CH3OH(ads) → CH3O(ads) + H(ads) on acetylacetonate-covered Rh(111) (1.9 ligands/nm²), 1.57 nm² cell, acac: acetylacetonate / rev-vdW-DF2 (remark: the barrier may be too high, as the path starts above the reactants' lowest state) / oxygen-hydrogen distance in the activated complex (bond being broken): 1.53 angstrom / imaginary frequency of the transition state (magnitude, rigid slab): 765 1/cm / net QTAIM charge on the adsorbate in the transition state: -0.33 e / E_ZPE(TS) − E_ZPE(IS): -0.25 eV
reaction Hdmap* → dmap* + H* on Al/Cu-terminated θ-CuAl2(101), Hdmap: 1-dimethylamino-2-propanol, dmap: 1-dimethylamino-2-propoxide / rev-vdW-DF2 / oxygen-hydrogen distance in the activated complex (bond being broken): 1.38 angstrom / imaginary frequency of the transition state (magnitude, rigid slab): 1132 1/cm / net QTAIM charge on the adsorbate in the transition state: -0.68 e / E_ZPE(TS) − E_ZPE(IS): -0.20 eV
surface reaction hfac(ads) + H2O(ads) → Hhfac(ads) + OH(ads) on Ir(100), Hhfac: hexafluoroacetylacetone (enol), hfac: hexafluoroacetylacetonate / rev-vdW-DF2 / oxygen-hydrogen distance in the activated complex (bond being broken): 1.77 angstrom / forming O-H bond distance at the TS: 1.02 angstrom / imaginary frequency of the transition state (magnitude, rigid slab): 155 1/cm / net QTAIM charge on the adsorbate in the transition state: -1.10 e / E_ZPE(TS) − E_ZPE(IS): 0.01 eV
HCOOH* dissociation to HCOO* + H* on (CH3)3CN/Mo(321) with 3.0 (CH3)3CN species/nm², supercell area of 1.67 nm² / rev-vdW-DF2 (remark: the layer has a lower arrangement that the search missed; counts from the reactant's rearranged layer; the search may have missed a lower arrangement of the layer) / oxygen-hydrogen distance in the activated complex (bond being broken): 1.28 angstrom / imaginary frequency of the transition state (magnitude, rigid slab): 1367 1/cm / net QTAIM charge on the adsorbate in the transition state: -1.31 e / E_ZPE(TS) − E_ZPE(IS): -0.22 eV
H2O(ads) → OH(ads) + H(ads) on Si-terminated PtSi(011), axes b < a < c, at an Si precoverage of 15.8 nm⁻², supercell area of 1.58 nm² / rev-vdW-DF2 (remark: the surface itself rearranges; the search may have missed a lower arrangement of the layer) / oxygen-hydrogen distance in the activated complex (bond being broken): 1.19 angstrom / imaginary frequency of the transition state (magnitude, rigid slab): 749 1/cm / net QTAIM charge on the adsorbate in the transition state: -0.35 e / E_ZPE(TS) − E_ZPE(IS): -0.14 eV